Computed values

amorphous SiO2 with a free OH density of 1.4 nm⁻², etch step (*O)2SiF2 + HF(g) → (*O)SiF3 + *OH (HF breaking the Si-O back bond; once the site has reacted with 1 HF), at the Si that starts bonded to F at 1.58, F at 1.58, O at 1.59 and O at 1.61 Å, whose 1.59 Å bond breaks, 1.45 nm² cell | HSE06-D3(BJ)//r2SCAN+rVV10 (remark: not checked against measurements; one patch of a glass that a learned potential made; one site of one small amorphous model; the surface is metastable, as it has a lower form) | initial-state adsorption energy Ead (negative for binding): -0.44 eV